When a neutral P-on-Al antisite in In3AlP3As in Pmm2 (32-atom cell, from the pure elements) is calculated with r²SCAN, the formation enthalpy is 3.21 eV.

When a neutral Si vacancy (site 3 of 3) in ordered Sn0.0625Ge0.75Si0.1875 in No. 156 (64-atom supercell, referenced to the pure elements) is calculated with r²SCAN (remark: doubtful), the formation enthalpy is 2.32 eV.

When PuOI in P4/nmm is calculated with rev-vdW-DF2+SOC, the net spin moment is 1.55 μB per atom.

When the (010) facet of ordered Mg0.5Cd0.5S0.25Te0.75 in No. 8 (film thickness 11.1 Å) is calculated with HISS (remark: doubtful: it includes the strain energy of another functional's geometry), the specific surface energy is 0.33 J/m^2.

When the (110) surface of ZrTa5Nb4 in P4/mmm (9.3 Å film) is calculated with HSE06, the calculated band gap is 0.00 eV.

When the (11-20) facet of RbCoBiCl6 in No. 149 (film thickness 6.7 Å) is calculated with LDA, the electron affinity χ is 5.53 eV.

We ran RS-DDH on Li2Cu2TeO6 in No. 12 and found that its calculated largest eigenvalue gap in the neighborhood of the Fermi level is 3.533 eV, its calculated HOMO-LUMO energy gap ΔEHL is 3.533 eV and its max. atomic spin moment ms is 0.712 Bohr magnetons.

We ran r²SCAN on a Sb dopant on a Si site (site 2 of 7) in 21R-SiC in No. 160 (Sb doping level: 14.3%) and found that its a is 3.122 angstrom, its length of lattice vector c is 55.22 angstrom, its mean dopant-site bond length (CN = 4) is 2.167 angstrom and its volume change per atom is 7.439 %.

When KTlAu2I4 in I222 is calculated with WC, the average volume per atom is 34.6 Å3/atom.

When HfW3N2 in P4mm is calculated with r²SCAN, the electronic DOS in a window of about ±0.4 eV centered on the Fermi energy is 0.292 states/eV per atom.

We ran GGA-PBEsol on Hf2WSi2 in No. 127 and found that its E_form is -0.77 eV/atom.

When the (11-20) facet of Pt2Pd7 in No. 162 (film thickness 7.1 Å) is calculated with HISS, the work function Φ is 5.25 eV.

We ran r2SCAN+SOC on MgLaPd2Ga in No. 119 and found that its electronic DOS in a window of about ±0.4 eV centered on the Fermi energy is 0.558 states/eV per atom.

When Li2CdSiO4 in No. 31 is calculated with N12-SX, the calculated largest eigenvalue gap in the neighborhood of the Fermi level is 4.671 eV and the calculated HOMO-LUMO energy gap ΔEHL is 4.671 eV.

When the (110) facet of Pt5Ni4Cu in No. 123 (film thickness 7.6 Å) is calculated with r2SCAN+rVV10, the specific surface energy is 2.57 J/m^2.

We ran SevenNet-l3i5 (machine-learned potential) on Pd4Au7 in No. 2 and found that its average volume per atom is 17.1 Å3/atom.